Calculated properties

With DFT (PBEsol), we obtain for GaMoNbSc (space group P4mm, No. 99) a mean density of states in a window of roughly ±0.2 eV centred on E_F of 0.690 states/eV per atom, an average Fermi velocity of 3.114 10⁵ m/s, a polycrystalline shear modulus in the Voigt-Reuss-Hill approximation of 54.71 GPa, an aggregate Young's modulus Y (VRH) of 144.3 GPa, an elastic tensor component C11 of 221.6 GPa and an elastic tensor component C12 of 119.2 GPa.
Calculations on AlGa4AuSb6 (space group P3m1, No. 156) with DFT (PBEsol) yield a lowest Γ-point phonon frequency excluding acoustic modes (imaginary reported as negative) of 21.94 1/cm.
With HSE03, we obtain for Pd6InCd2MgSi2 (space group R3m, No. 160) a mean density of states in a window of roughly ±0.4 eV centred on E_F of 0.305 states/eV per atom.
With r2SCAN+SOC, we obtain for GaSrSi (space group Pmmm, No. 47) a formation energy of -0.56 eV atom⁻¹.
With N12, we obtain for Ge2Sn4Se5Te (space group P3m1) (-1% biaxial strain in the (11-20) plane) an E(ε) − E(0) of 1.370 meV per atom and an average in-plane stress (σ_xx + σ_yy)/2 (tensile > 0) of -0.689 GPa.
Calculations on AuMgRbSe2 (space group P2/c, No. 13) (with the lattice vectors of KMgAuSe2) with r2SCAN+D3(BJ)+SOC yield a calculated direct band gap of 2.518 eV.
With MACE-MPA-0 (machine-learned potential), we obtain for Ba3Ga4O9 (space group R-3m) a volume per atom of 13.3 Å³ per atom.
Calculations on L12 InPt3 (space group Pm-3m, No. 221) with optPBE-vdW yield a mean density of states in a window of roughly ±0.4 eV centred on E_F of 0.736 states/eV per atom and a highest Gamma-point phonon wavenumber of the calculated cell of 176.5 1/cm.
Calculations on Zn3CdBe2Te6 (space group P3m1, No. 156) (sheared by +3% between the [1-100] and [11-20] axes) with r2SCAN meta-GGA (remark: without LO-TO splitting) yield a highest phonon wavenumber at q = 0 (without LO–TO splitting) of 480 1/cm.
With HSE06+D3(BJ), we obtain for alpha-SeO2 (-3% biaxial (001) strain at constant perpendicular cell length) (remark: without LO-TO splitting) a highest phonon wavenumber at q = 0 (without LO–TO splitting) of 974 1/cm.
With PBEsol+D3(BJ), we obtain for PbZn3Se3Te (space group R3m) a volume per atom of 26.2 Å³ per atom.
With r2SCAN meta-GGA, we obtain for YCsSe2 (space group P-3m1, No. 164) a m_e* of 0.51 m_0.
With DFT-LDA, we obtain for Ni4CaO8 (space group R-3m, No. 166) (-1.5% strain applied along the [0001] axis) a mean density of states in a window of roughly ±0.4 eV centred on E_F of 0.544 states/eV per atom, an electron spin polarization in an energy window around E_F of 25.69 % and a largest local spin magnetic moment μ_spin of 1.240 μB.
Calculations on CoO (space group Cmc21) with HSE12s (remark: doubtful: it relaxed to a cell whose proportions differ from the given one's by over 8%) yield a calculated energy band gap of 2.79 eV.
Calculations on NbInO4 (space group P2/c, No. 13) (sheared by +3% between the [100] and [010] axes) with CAM-B3LYP yield a calculated energy band gap of 8.07 eV.
Calculations on Zn6S5Te (space group Cm) with Stillinger-Weber (force field) yield a polycrystalline shear modulus in the Voigt-Reuss-Hill approximation of 31.67 GPa, an aggregate Young's modulus Y (VRH) of 84.89 GPa, an isotropic Poisson ratio (VRH) of 0.340, an isotropic aggregate V_P of 5.455 km s⁻¹, a transverse wave speed c_T in a polycrystalline solid of 2.685 km s⁻¹ and a θ_D from the mean sound velocity of 323.2 K.
With DFT (PBEsol), we obtain for TaHfF6 (space group Fm-3m, No. 225) (remark: doubtful: a missing or small moment may come from starting with too little spin, or none) a lowest Γ-point phonon frequency excluding acoustic modes (imaginary reported as negative) of 88.44 1/cm.
Calculations on Ta3TiC2P2 (space group P3m1, No. 156) with r2SCAN meta-GGA yield a mean density of states in a window of roughly ±0.2 eV centred on E_F of 0.254 states/eV per atom.
Calculations on AlGaAs2 (space group P3m1, No. 156) ((0001) plane strained biaxially by +1%) with DD-RSH-CAM yield a calculated direct band gap of 1.455 eV.
With HSE06 hybrid DFT, we obtain for Ca2SrBr6 (space group P-62m) (remark: without LO-TO splitting) a highest phonon wavenumber at q = 0 (without LO–TO splitting) of 170 1/cm.
With PET-OMat-S (machine-learned potential), we obtain for Sc3K3Te5Se (space group Cm, No. 8) a transverse wave speed c_T in a polycrystalline solid of 2.110 km s⁻¹ and a θ_D from the mean sound velocity of 219.6 K.
With r2SCAN meta-GGA, we obtain for LaSCl (space group Pnma, No. 62) a ⟨ε_∞⟩ of 5.672 and a n_∞ (orientational average) of 2.382.
Calculations on GaCo3Mg2 (space group R-3m, No. 166) with r2SCAN+rVV10 yield a volume per atom of 13.8 Å³ per atom.
Calculations on Al3NiLa (space group I4mm, No. 107) with PET-OMat-S (machine-learned potential) yield a formation energy of -0.56 eV atom⁻¹.